Computed values

We ran HSE06 on r2SCAN geometries on an In atom (bonded to 5 O; 2.21 Å from the defect) at an O vacancy (charge +2; the missing O was bonded to 3 In; nearest metals In at 2.1 Å, In at 2.2 Å, In at 2.2 Å, Zn at 3.0 Å and In at 3.2 Å) in non-crystalline InGaZnO$_4$ (remark: such values missed their lab check, which had only other elements; a learned potential made the glass) and found that its ¹¹⁵In NMR quadrupolar coupling parameter C_Q is -252 MHz.